{"compound": "AlIn₇", "space_group": "Fm3̄m", "system": "neutral vacant Al site, 32-atom simulation cell, Al-rich chemical potentials", "method": "MACE-MPA-0 (machine-learned potential)", "formation energy [eV]": -0.2}
{"compound": "In4Ga3As7", "space_group": "Cm", "system": "Pb substituting for In (site 3 of 4), 1 in 12", "method": "HSE06", "remark": "doubtful", "substitution energy [eV]": 1.6}
{"compound": "PdRb₂Cl₃I", "space_group": "Amm2", "method": "LAK", "volume [Å³ per atom]": 35}
{"compound": "BaIrO₃ (barium iridium trioxide)", "space_group": "C2/c", "system": "Bi-for-Ba substitution (10-fold site), 1 out of 6", "method": "r2SCAN", "density of states within about 0.4 eV of the Fermi level [states/eV per atom]": 0.520}
{"compound": "Sn₂SrRb₂S₄", "space_group": "C2/m", "method": "r2SCAN", "formation energy [eV per atom]": -1.3}
{"compound": "MnCo2Sn", "space_group": "Fm-3m", "method": "vdW-DF2", "density of states within about 0.4 eV of the Fermi level [states/eV per atom]": 0.668, "spin polarisation near the Fermi level [%]": 6.77, "largest spin moment on one atom [μB]": 3.409, "measured": "ordered moment = 3.6 μB (L2_1, for Mn)"}
{"compound": "Pb₂STe", "space_group": "Pmc2₁", "system": "In-for-Pb substitution (6-fold site), 1 out of 16", "method": "r2SCAN", "remark": "doubtful: the result may have an error that comes from the set-up or the analysis", "mean distance from the doped site to its 6 nearest neighbours [Å]": 3.203}
{"compound": "B4 magnesium selenide", "system": "Sn-for-Se substitution, 1 out of 24", "method": "mBEEF", "net spin moment of the cell [μB]": 1.998, "largest spin moment on one atom [μB]": 0.652}
{"compound": "Mg₄SeTe₃", "space_group": "R3m", "system": "As-for-Se substitution, 1 out of 4", "method": "MACE-MPA-0 (machine-learned potential)", "substitution energy [eV]": 1.5}
{"compound": "Al₄Ga₃MgCa₂", "space_group": "P4̄m2", "system": "neutral vacant Ca site, relative to the pure elements, supercell of 30 atoms", "method": "PBEsol", "formation energy [eV]": 2.5}
{"compound": "ZnPtSr", "space_group": "P6̄m2", "system": "In-for-Zn substitution, 1 out of 8", "method": "r2SCAN", "lattice constant a [Å]": 4.377, "lattice constant c [Å]": 4.358, "mean distance from the doped site to its 3 nearest neighbours [Å]": 2.636, "change in volume per atom [%]": 1.860}
{"compound": "MoNbV₂Te₈", "space_group": "Pmm2", "system": "neutral vacant vanadium site (site 2 of 2), relative to the pure elements, supercell of 24 atoms", "method": "r2SCAN+rVV10", "formation energy [eV]": 2.7}
{"compound": "CuMoO₄ (cupric molybdate)", "space_group": "Cmcm", "system": "(1 0 0) face, thickness t = 8.4 Å", "method": "r2SCAN", "work function [eV]": 6.2}
{"compound": "Ta₃S₄", "space_group": "P6₃/m", "method": "r2SCAN", "lattice constant a [Å]": 9.655, "lattice constant c [Å]": 3.335, "density [g/cm³]": 8.277, "mean distance to the nearest neighbour [Å]": 2.477, "shortest distance between two atoms [Å]": 2.458}
{"compound": "PtPd3In4", "space_group": "R3", "system": "Co substituting for Pd, 1 in 12", "method": "r2SCAN+rVV10", "spin polarisation near the Fermi level [%]": -9.61, "net spin moment of the cell [μB]": 1.823, "largest spin moment on one atom [μB]": 1.804}
{"compound": "SnNa₂I₃Cl", "space_group": "Amm2", "method": "HSE06", "volume [Å³ per atom]": 37}
{"compound": "CdZn2S3", "space_group": "P31m", "system": "As substituting for S (next to 2 Cd and 2 Zn), 1 in 18", "method": "TM", "theoretical widest gap near the Fermi level [eV]": 1.183, "theoretical gap between filled and empty levels [eV]": 0.000}
{"compound": "SnVS₄", "space_group": "Pmn2₁", "system": "freestanding sheet, 1 monolayer", "method": "r2SCAN+D3(BJ)", "mean distance to the nearest neighbour [Å]": 2.412, "height between the outermost atoms [Å]": 2.860, "lattice constant a [Å]": 3.463, "lattice constant b [Å]": 6.230}
{"compound": "hexagonal tungsten monocarbide", "space_group": "P6̄m2", "method": "HSE12", "theoretical band gap [eV]": 0.0, "measured": "band gap = 0 eV (a metal, no gap)"}
{"compound": "L12 InAg₃", "system": "As-for-In substitution, 1 out of 8", "method": "HSE06", "substitution energy [eV]": 0.6}
{"compound": "In₄PAs₃", "space_group": "R3̄m", "system": "(101̄0) face, thickness t = 3.4 Å", "method": "PBEsol", "remark": "doubtful", "density of states within about 0.2 eV of the Fermi level [states/eV per atom]": 0.429}
{"compound": "211 MAX phase vanadium aluminium carbide", "method": "vdW-DF3-opt2", "density of states within about 0.4 eV of the Fermi level [states/eV per atom]": 0.559}
{"compound": "Pd₂LaSbP", "space_group": "P4/nmm", "system": "(1 0 0) face, thickness t = 4.5 Å", "method": "r2SCAN+SOC", "work function [eV]": 4.4}
{"compound": "Pt3Ag", "space_group": "P-6m2", "system": "Mg substituting for Ag, 1 in 9", "method": "PET-OMAD-S (machine-learned potential)", "substitution energy [eV]": -1.7}